Within r²SCAN+rVV10, TiSn2Se6 in R-3 (remark: doubtful: it includes the strain energy of another functional's geometry) is found to have a ΔHf of -0.67 eV atom⁻¹.

Co4AgRu5 in P4/mmm (-2% uniaxial strain parallel to [100]) was studied in HSE06 (remark: doubtful), where its largest local spin magnetic moment μ_spin equals 2.169 μB.

ReF6 in R-3 was studied in HSE06+D3(BJ), where its volume per atom equals 15.3 Å³ per atom.

Within r²SCAN, LaLuAsBi in R3m (+3% biaxial (0001) strain at constant perpendicular cell length) is found to have an electronic density of states near the Fermi level (within about 0.2 eV) of 0.096 states/eV per atom, an elastic strain energy of 21.98 meV/atom and an average of the two in-plane principal stresses (tension taken as positive) of 3.878 GPa.

tetragonal CaTiO3 in I4/mcm (+1.5% uniaxial strain along [110]) was studied in SOGGA11 (remark: doubtful), where its CBM effective mass equals 0.83 m_0.

Cs2LiVI6 in P-3m1 (+3% strain along the [0001] axis, no transverse cell relaxation) was studied in PBEsol, where its net magnetization equals 0.20 Bohr magnetons per atom.

Cd2Al2O4Se in P-3m1 was studied in rev-vdW-DF2, where its electronic density of states near the Fermi level (within about 0.2 eV) equals 0.100 states/eV per atom.

K4Ta3NbO12 in Im-3m was studied in PBEsol, where its volume per atom equals 12.6 Å³ per atom.